DFT results

Crystal & System & Functional & Remark & Result \\
\hline
rutile SnO$_2$ & Pt substituting for Sn (PtSn), electrically neutral & hybrid DFT (HSE06) & - & on-site force constant of Pt (softest direction) 39.4 eV/Å²; on-site force constant of Pt (intermediate direction) 40.1 eV/Å²; on-site force constant of Pt (stiffest direction) 52.5 eV/Å² \\
3C-SiC & Pt substituting for C (PtC), q = +2 & hybrid DFT (HSE06) & from a small supercell, whose images affect the defect strongly & on-site force constant of Pt (in any direction) 22.9 eV/Å² \\